First-principles data

| formula | space group | system | functional | remark | result |
|---|---|---|---|---|---|
| zincblende gallium phosphide | F-43m | Ta_Ga defect, defect conc. 1E20/cm³, zero charge, 2 unpaired e⁻ | r2SCAN + T-matrix and Boltzmann transport | this method missed its lab check; leaves out scattering by the defect's spin or reorientation | lattice thermal conductivity (T = 300 K, boundary mean free path Λb = 20 nm) 6.08 W/m·K; lattice thermal conductivity (T = 300 K, boundary mean free path Λb = 100 nm) 12.4 W/m·K; lattice thermal conductivity (T = 300 K, boundary mean free path Λb = 1000 nm) 21.7 W/m·K |
| clean (110) surface of tungsten | - | Mo(C6H6)2 adsorbed on a full inhibitor layer of acetylacetone (enol) (bound by Hacac → C5H7O2* + ½ H2; 2.7 per nm²), less one molecule per cell,, simulation cell cross-section 1.48 nm² | r2SCAN+rVV10 | not checked against measurements; a structure isn't fully relaxed | energy of molecular adsorption, with negative values meaning bound -1.97 eV |
| an isolated pair of neutral Ge and Mo atoms | - | lowest electronic state found, classical scattering by the repulsive part of the potential, by centre-of-mass energy | scalar-relativistic LDA | not checked against measurements | MTCS at 100 eV 4.31 Å²; MTCS at 300 eV 2.69 Å²; MTCS at 1000 eV 1.46 Å²; MTCS at 3000 eV 0.788 Å² |
| SnS-structured monolayer GeSe | - | at -2% strain along the armchair axis with the other axis held, in a form with the polar displacement turned along the zigzag axis, on the polar form's lattice | DFT-PBEsol | not checked against measurements | energy relative to the polar phase 5.97 meV per 4-atom cell |
| gas-phase dissociation AlMeF2 → AlF2 + CH3 | - | - | r2SCAN-D4//ωB97X-D3(BJ) | not checked against measurements | bond dissociation energy (BDE) at 0 K 3.35 eV |
| amorphous phase of In-Ga-Zn-O with 3:1:2 cation stoichiometry | - | O atom (neighbours In at 2.05 Å (which has 5 O), In at 2.08 Å (5 O), In at 2.20 Å (6 O); 2.98 Å from the defect) at an O vacancy (charge +2; the missing O was bonded to 1 In, 1 Ga and 2 Zn; nearest metals Zn at 2.0 Å, Zn at 2.3 Å, In at 2.6 Å, Ga at 2.6 Å and In at 3.3 Å), convolved with a 1 eV broadening function, energies calibrated on the observed peak of ZnO | r2SCAN with a full core hole | such values missed their lab check; a learned potential made the glass | O K-edge XAS peak position (5th of 5 peaks) 544.1 eV |
| the aqueous cleavage of the Si-O bond of Si(OH)3-OSiF3 (a cluster model of SiO2) by HF with H3O⁺ | - | 3 further explicit waters, etchant at 1 mol/L, its parts already together, associative path | r2SCAN-D4/SMD//B3LYP-D4 | this method missed its lab check | Gibbs energy of activation at 25 °C taken as the largest increase from the reactants or any preceding minimum 44.7 kJ/mol; per-bond log10 TST rate (rate in s⁻¹) for 1 M preassociated etchant at T = 25 °C 5.0 |
| Hf0.5Zr0.5O2 (Pca2₁) doped with Ti at 6.25% of the cation sublattice | - | ε_biax = 0%, (111) film, one Hf15Zr15Ti2O64 SQS, monodomain, axes: 1 long, 3 along P (P = 0 in fluorite) | r2SCAN+rVV10 | not checked against measurements | stiffness matrix element C11 349 GPa; stiffness matrix element C22 391 GPa; stiffness matrix element C33 381 GPa; stiffness matrix element C23 120 GPa; stiffness matrix element C13 92 GPa; stiffness matrix element C12 129 GPa |
| reaction Mo(CH3NCH2)(N(CH3)2)* → Mo(N(CH3)2)* + CH3NCH2* on Mo/N-terminated β-Mo2N(001) | - | - | r2SCAN+rVV10//rev-vdW-DF2 | this method puts whole depositions too far uphill | ΔEr (each adsorbed species calculated separately) 0.68 eV |
| the aqueous oxidation of the Si-H bond of Si(NH2)3-H (a cluster model of hydrogen-rich nitride or polysilazane) by H2O2 | - | 3 further explicit waters, etchant at 1 mol/L, an alternative to the lowest path found, multistep oxidation | r2SCAN-D4/SMD//B3LYP-D4 | this method missed its lab check; the vibrations don't confirm a saddle | Gibbs energy of activation at 25 °C taken as the largest increase from the reactants or any preceding minimum 44.3 kJ/mol |
| OH-terminated amorphous HfO2 (6.7 OH nm⁻²) | - | reaction O-H* + Hf(MeCp)2Me2 → O-Hf(MeCp)2Me* + CH4 (Hf(MeCp)2Me2 = dimethylbis(methylcyclopentadienyl)hafnium) at a full inhibitor layer of acetic acid (bound by AcOH + OH* → C2H3O2* + H2O; 6.7 per nm²), less one molecule per cell,, 1.19 nm² surface unit cell, gas-phase pressure of 10 Pa | transition-state theory on ωB97M-V//r2SCAN+rVV10 | not checked against measurements; a surface atom is drawn up, over an unknown barrier; an unconfirmed saddle; one patch of a glass that a learned potential made; with estimated vibrations | Arrhenius activation energy for reaction from the adsorbed state (250 °C) 1.48 eV; decadic logarithm of the rate coefficient in s⁻¹ for reaction out of the adsorbed state at 250 °C -1.9; log10 of the reverse rate constant in s⁻¹ at 250 °C -12.0; log10 of the reaction probability at 250 °C -12.2 |
| TaBe12 | I4/mmm | r2SCAN structure | DFT-HSE06 | - | mean Fermi velocity vF 8.40 ×10⁵ m/s |
| gas-phase ligand exchange between BCl3 and SiH(CH3)3 to form BHCl2 and SiCl(CH3)3 | - | - | transition-state theory with Eckart tunneling on ωB97M-V//ωB97X-D3(BJ) | not checked against measurements | common logarithm of the limiting high-pressure reaction probability per collision at 100 °C -13.2; common logarithm of the limiting high-pressure reaction probability per collision at 200 °C -11.4; common logarithm of the limiting high-pressure reaction probability per collision at 300 °C -10.3; common logarithm of the limiting high-pressure reaction probability per collision at 400 °C -9.5 |
| Si(100)-(2×1) with H-Si-Si-H surface dimers (one H per dimer atom) | - | reaction Mo(MeCp)(CO)2(NO) → Mo(MeCp)(CO)(NO)* + CO (Mo(MeCp)(CO)2(NO) = dicarbonyl(methylcyclopentadienyl)(nitrosyl)molybdenum), 1.18 nm² surface unit cell, gas-phase pressure of 10 Pa | transition-state theory on rev-vdW-DF2//r2SCAN+rVV10 | this method missed its lab check on sticking probabilities | common logarithm of the net per-site reaction rate in s⁻¹ at 150 °C, competition from other reactions ignored -13.3; common logarithm of the net per-site reaction rate in s⁻¹ at 250 °C, competition from other reactions ignored -11.0; common logarithm of the net per-site reaction rate in s⁻¹ at 350 °C, competition from other reactions ignored -9.4; common logarithm of the net per-site reaction rate in s⁻¹ at 450 °C, competition from other reactions ignored -8.2 |
| clean (0001) surface of ruthenium | - | reaction RuCp2 → C10H9Ru* + H* (by C-H scission; RuCp2 = bis(cyclopentadienyl)ruthenium) at a full inhibitor layer of acetylacetone (enol) (bound by Hacac → C5H7O2* + ½ H2; 2.5 per nm²), less one molecule per cell,, simulation cell cross-section 1.57 nm² | r2SCAN+rVV10 | - | transition-state C–H distance (reacting atoms) 1.58 Å; transition-state H–Ru distance (reacting atoms) 1.65 Å; transition-state C–Ru distance (reacting atoms) 2.10 Å |
| O at the coincidence interface of Cu(111) with Ta-terminated rock-salt TaN(111) | - | one solute atom per 0.72 nm², matched at 13:9 surface cells, rotated by 13.9°, TaN strained by -2.3% and -2.3% | DFT-r2SCAN | not checked against measurements; an idealized interface, with no sites tried inside the TaN; the partner has distorted; the conductor would break within itself first | surface segregation energy of an interstitial solute from bulk Cu onto the Cu fracture surface (< 0 when bound) -1.89 eV |
| substitutional Hf at the Ni site 2.1 Å below the Al/Ni-terminated NiAl(110) surface | - | - | rev-vdW-DF2 | - | perpendicular height of hafnium measured from the outermost atoms of the clean surface -1.71 Å; displacement Δr of Hf from its nominal lattice site 0.44 Å; Hf–Ni nearest-neighbour distance 2.52 Å; Hf–Al nearest-neighbour distance 2.69 Å; net Bader charge of Hf 0.86 e; Δr_max (host atoms) 0.59 Å |
| the reaction CH2CC* → CHCC* + H* on Si-terminated NiSi2(111) | - | - | harmonic transition-state theory on optB88-vdW//rev-vdW-DF2 | the same calculation in rev-vdW-DF2 missed its lab check on barriers | log10 kf(200 °C) in s⁻¹ -2.4; log10 kf(300 °C) in s⁻¹ 0.3; log10 kf(400 °C) in s⁻¹ 2.2; 300 °C reverse rate constant per site at unit coverages, log10(k/s⁻¹) 4.0 |
| amorphous phase of In-Ga-Zn-O with 1:3:2 cation stoichiometry | - | metal atom (of those within 4 Å) whose 1s level changes most at an O vacancy (charge +2) | r2SCAN ΔSCF | not checked against measurements; a learned potential made the glass; without the cell's charged background, about 0.2 eV higher per unit of positive charge; most sites include a lasting rearrangement of the glass | Zn 2p core-level shift (CLS) averaged over 9 Zn sites and referenced to the mean Zn binding energy in the defect-free film 0.30 eV; Zn 2p BE shift vs. the defect-free film's Zn mean (lowest of 9 Zn sites) -0.57 eV; Zn 2p core-level binding energy shift relative to the Zn average in the defect-free film (maximum over 9 sites where the atom is Zn) 1.22 eV; mean Zn 2p binding energy of the 3 sites bound to 3 O minus that of all Zn atoms in the defect-free film 0.83 eV; mean Zn 2p binding energy of the 4 sites bound to 4 O minus that of all Zn atoms in the defect-free film -0.13 eV |
| tetragonal copper dialuminide | I4/mcm | freestanding 1.7 nm (100) film, 17 atomic layers, symmetric Al termination, as-cut d12 = 1.09 Å to the subsurface Al layer | RPBE on rescaled r2SCAN geometries | - | density of states at the Fermi level 0.349 states/(eV atom) |
| the gas-phase dissociation FNO → NF + O | - | - | r2SCAN-D4//ωB97X-D3(BJ) | not checked against measurements | bond dissociation energy (BDE) at 0 K 5.75 eV |
| gas-phase reaction NiCl → Ni + Cl | - | - | a collision-limit estimate on ωB97M(2)//PBE0-D3(BJ) | not checked against measurements; a ground state's spin is unsure | common logarithm of an upper bound on the high-pressure-limit rate constant in s⁻¹ at 200 °C -29.0; common logarithm of an upper bound on the high-pressure-limit rate constant in s⁻¹ at 300 °C -21.3; common logarithm of an upper bound on the high-pressure-limit rate constant in s⁻¹ at 400 °C -15.9 |
| sublimation Zn2(C5H15N2Si)2(Et)2(s) → Zn2(C5H15N2Si)2(Et)2(g) (C5H15N2Si has SMILES CN(C)[N-][Si](C)(C)C) | - | molecular crystal, space group P-1, 1 formula unit per primitive cell, an ordered model of a disordered crystal | rev-vdW-DF2 | this method missed its lab check on differences between like compounds; this functional's sublimation energies depend on the pseudopotentials | magnitude of the static lattice energy (vibrations neglected) 129.6 kJ/mol; enthalpy of sublimation at 298 K, estimated as the static sublimation energy minus 2RT 124.6 kJ/mol; rigid-molecule static sublimation energy (in-crystal molecular geometry) 132.3 kJ/mol; energy change on relaxing an isolated molecule from its crystal geometry -2.8 kJ/mol |
| krypton–xenon neutral-atom pair in isolation | - | lowest-energy spin-unrestricted solution found | scalar-relativistic r2SCAN | - | Nα − Nβ at R = 0.3 Å 2; Nα − Nβ at R = 0.35 Å 2; Nα − Nβ at R = 0.4 Å 0.00; Nα − Nβ at R = 0.45 Å 2; Nα − Nβ at R = 0.5 Å 2; Nα − Nβ at R = 0.6 Å 4 |